DFT results

crystal & symmetry & case & functional & result \\
\hline
La-Au-Tl compound LaAuTl₂ & Cmcm, #63 & - & r²SCAN+rVV10 & volume 25.5 Å3/atom \\
platinum silicide Pt₂Si₃ & P6₃/mmc, #194 & isolated Sc impurity & r2SCAN & solution energy of Sc -2.11 eV; enthalpy of solution of Sc at saturation 0.39 eV; volume change per Sc solute atom 6.3 Å3; Sc–vacancy binding energy -0.21 eV \\
ordered Mg₀.₅Hg₀.₅Te & R3m, #160 & Rb-for-Mg substitution (RbMg) & the study of a defect (r²SCAN+rVV10, along one configuration coordinate) & full width at half height of the defect luminescence band at 300 K 0.31 eV; HR factor of the defect 17.0 \\
Cr-Ni-Ga compound CrNi₆Ga & P4/mmm, #123 & - & r2SCAN & volume 11.0 Å3/atom \\
erbium bismuth telluride ErBiTe₃ & R3m, #160 & (0001)-oriented surface & r²SCAN+rVV10 & surface formation energy 0.18 J/m^2 \\
lithium barium tin sulfide Li₂BaSnS₄ & I4̄2m, #121 & - & r2SCAN & volume 24.0 Å3/atom \\
CrPSe₃ & C2/m, #12 & - & r²SCAN+rVV10 & B0 34 GPa \\
Ag₂₃KS₈F₈ & P1, #1 & - & HSE06 & theoretical bandgap energy 1.13 eV \\
Nd-Ni-Ga compound Nd₃Ni₆Ga₂ & Im3̄m, #229 & - & r2SCAN & spin polarization P of the electric current (P < 0 for minority spin) 0.00 %; lowest intraband plasma frequency over all polarization directions 2.04 eV; ħω_p (largest principal component) 2.04 eV; ρλ 24.5 10⁻¹⁶ Ω m²; ρλ along the best axis 24.5 10⁻¹⁶ Ω m²; ρ × λ (worst-case axis) 24.5 10⁻¹⁶ Ω m² \\
bismuth scandium oxide Bi₁₅ScO₂₄ & Pm, #6 & - & r2SCAN & m*_DOS,e 0.36 mₑ; hole density-of-states effective mass 3.80 mₑ; closest approach in energy of the next band to the lowest conduction band in the vicinity of the CBM 0.47 eV; minimum directional electron effective mass 0.33 mₑ; m*e along the heaviest axis 0.44 mₑ; energy of the lowest opposite-spin conduction state above the conduction band minimum 0.00 eV \\
SnMgAsP & I2₁2₁2₁, #24 & - & r²SCAN+rVV10 & net magnetic moment μ 0.00 μB per atom \\
Sc4SeS4 & I4/m & - & r2SCAN & shear modulus 56 GPa; modulus of elasticity 137 GPa \\